First-principles data

crystal, symmetry, functional, formation energy [eV per atom]
K2CsOI, P4/mmm, r²SCAN+rVV10, -1.41
Pd6GeSb, P4/mmm, r2SCAN meta-GGA, -0.35
Cd5Rh2, Pbam, r2SCAN meta-GGA, -0.20
CrNb3Te6, P6322, r²SCAN+rVV10, -0.53
Sn2HgBr6, C2/m, r²SCAN+rVV10, -0.72
Np2TlBr6, C2/m, r²SCAN+rVV10, -1.56
Zn2LaGeN, Cmcm, r2SCAN meta-GGA, -0.64
ZnAu2(CN)8·8H2O, P-1, r²SCAN+rVV10, -0.37
Y8S11, Cmcm, r2SCAN meta-GGA, -2.39
TiCu2F8, C2/m, r²SCAN+U+rVV10, -2.59
CuCa3Si3, C2/m, r2SCAN meta-GGA, -0.54
ZnCu16Y2, R3m, r2SCAN meta-GGA, -0.13